[r²SCAN] Cs2RbLuF6 in Fm-3m, cubic: theoretical density = 4.84 g cm⁻³, formation energy with respect to competing phases = 7 meV per atom, cohesive energy = 4.73 eV atom⁻¹
[r²SCAN] BaH2TeO2F4 in Pmn21, orthorhombic: theoretical density = 4.56 g cm⁻³, formation energy with respect to competing phases = 38 meV per atom, cohesive energy = 4.09 eV atom⁻¹
[r2SCAN+rVV10] PtPbBi in Fmmm, orthorhombic: theoretical density = 14.17 g cm⁻³, formation energy with respect to competing phases = 109 meV per atom, cohesive energy = 4.06 eV atom⁻¹, D(EF) = 0.41 per eV per atom
[r²SCAN] LaPd3S4 in Pm-3n, cubic: theoretical density = 6.28 g cm⁻³, formation energy with respect to competing phases = -40 meV per atom, cohesive energy = 4.63 eV atom⁻¹, D(EF) = 0.44 per eV per atom
[r2SCAN+rVV10] Bi3GaSe6 in C2, monoclinic: theoretical density = 6.79 g cm⁻³, cohesive energy = 3.14 eV atom⁻¹
[GGA-PBEsol] Sr3Si3H2 in Cmcm, orthorhombic: theoretical density = 3.47 g cm⁻³, D(EF) = 0.34 per eV per atom
[r²SCAN] NaVO2F2 in P21: theoretical density = 3.15 g cm⁻³, cohesive energy = 5.02 eV atom⁻¹
[r2SCAN+rVV10] Y2C in Fd-3m: theoretical density = 4.61 g cm⁻³, formation energy with respect to competing phases = 17 meV per atom, cohesive energy = 5.88 eV atom⁻¹, D(EF) = 0.62 per eV per atom
[r2SCAN+rVV10] LiAgTa2O6 in R3, rhombohedral: theoretical density = 8.34 g cm⁻³, formation energy with respect to competing phases = 29 meV per atom, cohesive energy = 6.46 eV atom⁻¹
[r²SCAN] Sr2WRe2O12 in Pba2: theoretical density = 4.55 g cm⁻³, formation energy with respect to competing phases = 69 meV per atom, cohesive energy = 5.94 eV atom⁻¹
[r²SCAN] Co2NiSi6 in P-3m1: theoretical density = 5.06 g cm⁻³, formation energy with respect to competing phases = -5 meV per atom, cohesive energy = 5.09 eV atom⁻¹, D(EF) = 0.22 per eV per atom
[r²SCAN] Th2CH3 in R-3m, rhombohedral: theoretical density = 10.26 g cm⁻³, formation energy with respect to competing phases = 76 meV per atom, cohesive energy = 4.94 eV atom⁻¹, D(EF) = 0.33 per eV per atom
[r2SCAN+U] Li2CoO3 in C2/c, monoclinic: theoretical density = 4.20 g cm⁻³, formation energy with respect to competing phases = -9 meV per atom
[r2SCAN+D4] (H3O)GeCl3 in R3, rhombohedral: theoretical density = 2.10 g cm⁻³, formation energy with respect to competing phases = 28 meV per atom
[r²SCAN] AlTi4N5 in P4/nmm, tetragonal: theoretical density = 5.17 g cm⁻³, formation energy with respect to competing phases = 63 meV per atom, cohesive energy = 6.44 eV atom⁻¹, D(EF) = 0.31 per eV per atom
[r²SCAN] SrZnH4 in Cmc21, orthorhombic: theoretical density = 3.79 g cm⁻³, formation energy with respect to competing phases = 69 meV per atom, cohesive energy = 2.45 eV atom⁻¹
[r2SCAN+rVV10] RbNdO2 in Fd-3m, no spin: theoretical density = 5.96 g cm⁻³
[r²SCAN] PtSiS in P213, cubic: theoretical density = 8.65 g cm⁻³, formation energy with respect to competing phases = 36 meV per atom, cohesive energy = 5.23 eV atom⁻¹
[r²SCAN] barium thiocyanate in Pmn21, orthorhombic: theoretical density = 2.62 g cm⁻³, formation energy with respect to competing phases = 172 meV per atom, cohesive energy = 5.23 eV atom⁻¹
[r2SCAN+rVV10] Sc2B2C in R-3m, rhombohedral: theoretical density = 3.66 g cm⁻³, formation energy with respect to competing phases = 111 meV per atom, cohesive energy = 6.45 eV atom⁻¹, D(EF) = 0.21 per eV per atom
[r²SCAN] Mg2GaB2 in P63/mmc, hexagonal: theoretical density = 3.51 g cm⁻³, formation energy with respect to competing phases = 42 meV per atom, cohesive energy = 3.86 eV atom⁻¹, D(EF) = 0.28 per eV per atom
[r²SCAN] Li2BeGe in P63/mmc, hexagonal: theoretical density = 2.79 g cm⁻³, formation energy with respect to competing phases = -15 meV per atom, cohesive energy = 3.01 eV atom⁻¹, D(EF) = 0.08 per eV per atom
[GGA-PBEsol] CoAlH6 in R-3, rhombohedral: theoretical density = 3.04 g cm⁻³
[r2SCAN+rVV10] RaRu2Sb2 in I4/mmm, tetragonal: theoretical density = 8.82 g cm⁻³, formation energy with respect to competing phases = 69 meV per atom, cohesive energy = 4.59 eV atom⁻¹, D(EF) = 0.31 per eV per atom